Calculated properties

MnS in P6₃mc, #186, on the lattice of MgS by PBEsol+DMFT -> maximum dynamically screened moment of a d shell in the paramagnetic state 4.796 μB, largest instantaneous d-shell magnetic moment 4.817 μB